HSE06 hybrid DFT predicts that tetragonal FeZn2InN in P4/mmm, no. 123 (remark: not the ground state; doubtful) has a minimum optical phonon frequency ω_min at the Γ point (imaginary modes negative) of 28.90 1/cm. PET-OMAD-S (machine-learned potential) predicts that rhombohedral Ti3VC2N2 in R-3m, no. 166 has a minimum optical phonon frequency ω_min at the Γ point (imaginary modes negative) of 165.1 1/cm. PET-OMat-S (machine-learned potential) gives Fe5PtPdNi3 in Amm2 a minimum optical phonon frequency ω_min at the Γ point (imaginary modes negative) of 94.40 1/cm. PET-MAD-S 1.6 (machine-learned potential) gives trigonal In2TiF6 in P-3m1, no. 164 a minimum optical phonon frequency ω_min at the Γ point (imaginary modes negative) of 30.15 1/cm. PET-OMat-S (machine-learned potential) predicts that tetragonal PdAu6Ga in I4/mmm, no. 139 has a minimum optical phonon frequency ω_min at the Γ point (imaginary modes negative) of 38.19 1/cm. SevenNet-l3i5 (machine-learned potential) predicts that rhombohedral CrFe5Pd in R3m, no. 160 has a minimum optical phonon frequency ω_min at the Γ point (imaginary modes negative) of 44.69 1/cm. PET-OMat-S (machine-learned potential) gives orthorhombic Hf2V2CN3 in Cmmm, no. 65 a minimum optical phonon frequency ω_min at the Γ point (imaginary modes negative) of 126.2 1/cm. DFT (PBEsol) predicts that orthorhombic Mo2Pd2GeSi in Pmc2_1, no. 26 has a minimum optical phonon frequency ω_min at the Γ point (imaginary modes negative) of 81.15 1/cm.